Simulation summary

| crystal | space group | system | theory | remark | result |
|---|---|---|---|---|---|
| InSb (F-43m) with C on 1.56% of the Sb sites (2.3×10²⁰ cm⁻³) | - | periodic array of neutral dopants, at the undoped r2SCAN+rVV10 lattice, no spin-orbit coupling | LAK on r²SCAN geometries | not checked against measurements | EV − EF (undoped host with the same number of holes in jellium) 0.126 eV |
| Mo3Al | Pm-3n | C trapped at a vacancy of Mo, C next to 4 Mo and 2 Al, including the vacancy's formation, C taken from diamond, removed Mo referred to the pure element | r²SCAN+rVV10 on rescaled r²SCAN geometries | not checked against measurements | solution energy E_sol excluding zero-point energy 4.21 eV |
| a 2-atom Fe cluster on bare RuAl(110) | - | lowest form found, unreacted with the surface | RPBE | the same calculation in r2SCAN+rVV10 missed its lab check; its magnetic state differs between methods | cluster binding energy per atom vs. separated adatoms on the surface (positive = bound) 0.05 eV; detachment energy of one atom to an isolated adatom 0.10 eV; E_f/atom, referenced to the bulk metal 0.65 eV; binding energy per atom relative to free atoms (positive = bound) 3.62 eV |
| the product complex of the gas-phase abstraction Zn(CH3)2 + NH2 → Zn(CH2)(CH3) + NH3 | - | doublet | ωB97M-V//ωB97X-D3(BJ) | not checked against measurements | enthalpy relative to the separated reactants at 298 K -61.7 kJ mol⁻¹ |
| monoclinic HfO2(010) between TiN(001) electrodes | - | interstitial O (4.1 Å into the monoclinic HfO2(010) from the electrode's outer plane; nearest its centre are O at 0.0 Å, Hf at 1.9 Å and Hf at 2.0 Å) in a stack | PBEsol on r²SCAN geometries | atoms' shifts narrowly missed their lab check; one small model of the interface; the stack has a lower, rebuilt form; includes a wider rearrangement of the stack; atoms move off their sites | defect-induced initial-state Hf 4f core-level shift for one atom 1.9 Å from the defect center -0.76 eV; defect-induced initial-state Hf 4f core-level shift for one atom 2.0 Å from the defect center 0.14 eV; defect-induced initial-state O 1s core-level shift for one atom 2.5 Å from the defect center -0.04 eV; defect-induced initial-state O 1s core-level shift for one atom 2.6 Å from the defect center -0.54 eV; change in O 1s binding energy on introducing the defect (initial-state model, single-atom value, 3rd highest among 3 kinds of site 2.8 Å from the defect centre) -0.49 eV; defect-induced chemical shift of the oxygen 1s binding energy (initial state, one atom, 2nd highest value among 3 environments at 2.8 Å from the defect centre) -0.41 eV |
| Q³ α-cristobalite SiO2(101) surface (4.9 SiOH nm⁻²) | - | band of the antisymmetric N-C stretch of CH3 bonded to N (mixed with the rock of CH3 bonded to N; the lower in wavenumber of 2 such; one mode per cell) at the reacting site after the step O-H* + SiMe2(NMe2)2 → O-SiMe(NMe2)2* + CH4, 1.6 nm² per periodic cell | r²SCAN+rVV10 | such values missed their lab check in r2SCAN+rVV10; the product may have lower forms | harmonic vibrational wavenumber ν̃ 1158 cm⁻¹ |
| Cl-passivated Ge(111), one Cl per top Ge, with 7.2 nm⁻² O added by adsorption | - | 1.25 nm² slab cell | r²SCAN+rVV10 | a rebuilt layer, which a real surface needn't reach; this method missed its lab check on level shifts | change in the vacuum level from the unmodified surface, with potentials aligned deep in the slab 0.14 eV |
| HfS2 (P-3m1) with N replacing 2.08% of the S atoms, i.e. 6.2×10²⁰ N atoms per cm³ | - | layered bulk, periodic dopants (q = 0), undoped r2SCAN+rVV10 cell, w/o SOC | LAK on r²SCAN+rVV10 geometries | the same calculation in HSE06 missed its lab check | optical (conductivity) effective mass of holes 0.910 m0; unscreened Drude plasma energy 0.970 eV |
| distorted, bare (100) slab of cubic TaN | - | Cl atom (bonded to B) of intact adsorbed BCl3, adsorption density 0.65 nm⁻² | RPBE ΔSCF on r²SCAN+rVV10 geometries | its lab check passed, but had no case like this; the thin slab distorts; the surface is metastable, as it has a lower form; the slab is probably too thin, so it may be 0.4 eV off; a bond of the surface opens | binding energy of the Cl 2p3/2 photoemission line (zero at the Fermi level, calibrated using one measured line) 200.33 eV |
| monoclinic HfO2 | P2_1/c | magnesium at the hafnium position complexed with tantalum at the hafnium position, charge 0, spin 1/2, about C1 symmetry, nucleus: O with 3 Hf at 2.04 to 2.18 Å, 2.73 Å from the atom with the most spin | PBEsol on HSE06 geometries | this charge is never the stable one | ¹⁷O A_iso -6.76 MHz; ¹⁷O anisotropic hfi parameter (A∥ − a)/2 -11.6 MHz; ¹⁷O nuclear quadrupole coupling e²Qq/h 1.13 MHz; atomic spin population (Voronoi partitioning) 0.073 electrons |
| substitutional Li on the W site in amorphous Ta40W35Si25 | - | average over sites | r2SCAN | a learned potential made the glass | Li Bader charge 0.82 e; atoms-in-molecules (AIM) volume of Li 2.9 Å3; local magnetic moment of Li 0 Bohr magnetons; dNN of Li 2.40 Å |
| freestanding (100)-oriented tetragonal ZrO2 (P42/nmc) thin film with a thickness of 8 cation layers | - | indexed using lattice constants 3.6 × 3.6 × 5.2 Å, double-sided O adsorption as peroxo species, +3 O per face per lateral cell of 37 Å² | r²SCAN+rVV10 | not checked against measurements; it may have no barrier to the lower form; only metastable | effective CN in cation plane 1, counted from the surface of higher vacuum energy 6.7; effective CN in cation plane 2, counted from the surface of higher vacuum energy 7.1; effective CN in cation plane 3, counted from the surface of higher vacuum energy 6.8; effective CN in cation plane 4, counted from the surface of higher vacuum energy 6.9; effective CN in cation plane 5, counted from the surface of higher vacuum energy 6.7; effective CN in cation plane 6, counted from the surface of higher vacuum energy 7.3 |
| gas-phase dissociation SiEt(NMe2)3⁺ → SiEt(NMe2)2 + NMe2⁺ (rearranged) | - | - | ωB97M-V//ωB97X-D3(BJ) | not checked against measurements | dissociation energy (T = 0 K) 2.76 eV |
| Fe in place of Ti paired with a vacancy of O at the 180° domain wall on (100) in tetragonal BaTiO3 | - | with a and b clamped to SrTiO3, charge +1, defect at (0.5, 0.5, 0.5) and (0.5, 0, 0.5) of the non-polar parent's cell, one defect per 65 Å² of wall, wall moving held flat | HSE06 on r²SCAN+rVV10 geometries | not checked against measurements; sensitive to the k-mesh; may not be converged with the cell's length | ΔE‡ for motion of the undefected domain wall, same area of wall 0.413 eV |
| thermal atomic layer deposition of ruthenium on Ru(10-15) with (ethylbenzene)(1,3-butadiene)ruthenium (EBBDRu) as the precursor and H2O as the co-reactant | - | doses: 10 Pa for 2 s then 100 Pa for 10 s, with 5 s purges, PhEt: ethylbenzene | a mean-field microkinetic model on optB88-vdW//rev-vdW-DF2 (worse than guessing on published processes) | this model missed its lab check; every site acts as a step edge in the model; the precursor already loosens a ligand as it lands; the model has no sink for the precursor's carbon, so any that stays limits growth; self-limited growth | net areal density of Ru atoms added per cycle at 200 °C 2.3 atoms/nm² |
| Hf2Si2O5N2 with an amorphous structure | - | one triplet O2 molecule, site of lowest insertion energy in one supercell, nearest atom of the unperturbed glass 2.44 Å from its center, tightest contact O–O 2.64 Å | r²SCAN on r²SCAN+rVV10 geometries | not checked against measurements; a learned potential made the glass; the search can miss sites where the gas takes an electron or reacts | E(host + dissolved gas) − E(host) − E(free gas) 0.33 eV |